## magnesium metagermanate in R32, at 2 GPa
DFT-PBE results
volumetric change: -1.135 %

## hafnium silicate in I4_1md, at 15 GPa
DFT-r2SCAN results
volumetric change: -5.383 %